We ran GGA-PBEsol on CoFe<sub>4</sub>Ni<sub>3</sub> (I4/mmm) (+3% axial strain along [001] at fixed cross-section) and found that its magnetic moment is 1.7 μB/atom.
When Ge<sub>4</sub>S<sub>2</sub>Se<sub>3</sub>Sn (R3m) (biaxial ε<sub>∥</sub> = -1%, (10-10) plane) is calculated with LDA, the strain normal to the (10-10) plane is 1.867 %.